r²SCAN+rVV10 predicts that PbAtI (space group Cm) has an average distance from At to its 3 nearest neighbors of 3.305 Å and an average distance from I to its 3 nearest neighbors of 3.245 Å.